First-principles data

Formula, Case, Method, Result
aqueous [PtCl2(H2O)2], "square planar, singlet", ωB97M-V/SMD//B3LYP-D4 with no outer waters, intrinsic atomic orbital (IAO) charge of the Pt atom 0.71 e; mean IAO partial charge on the Cl ligands -0.55 e; mean IAO fragment charge per aquo ligand 0.19 e; intrinsic atomic orbital (IAO) charge of the most positive hydrogen 0.450 e
aqueous [PtCl₃(H₂O)]⁻ ion, "square planar, S = 0", ωB97M-V/SMD//B3LYP-D4 with no outer waters, intrinsic atomic orbital (IAO) charge of the Pt atom 0.62 e; mean IAO partial charge on the Cl ligands -0.60 e; OH2 ligand group charge from intrinsic atomic orbital analysis 0.18 e; intrinsic atomic orbital (IAO) charge of the most positive hydrogen 0.440 e
dication [Pt(C₂H₇NO)(H₂O)₂]²⁺ in water, "square planar, singlet, ligand bound by 1 alcohol OH and 1 amine N, protonated at coordinated alcohol O; ligand, in any protonation state: ethanolamine", ωB97M-V/SMD//B3LYP-D4 with no outer waters, intrinsic atomic orbital (IAO) charge of the Pt atom 0.89 e; intrinsic atomic orbital charge on the ethanolamine ligand 0.64 e; mean IAO fragment charge per aquo ligand 0.23 e; intrinsic atomic orbital (IAO) charge of the most positive hydrogen 0.458 e
dication [Pt(NH₃)₂(H₂O)₂]²⁺ in water, "square planar, S = 0", ωB97M-V/SMD//B3LYP-D4 with no outer waters, intrinsic atomic orbital (IAO) charge of the Pt atom 0.85 e; mean q_IAO per NH₃ ligand 0.36 e; mean IAO fragment charge per aquo ligand 0.21 e; intrinsic atomic orbital (IAO) charge of the most positive hydrogen 0.452 e